Computed values

formula & space group & functional & volume [Å³/atom] \\
\hline
V$_{5}$RuGa$_{2}$ & P-4m2 & r²SCAN+SOC & 13.3 \\
YAu2Si2 & I4/mmm & DFT-LDA & 17.7 \\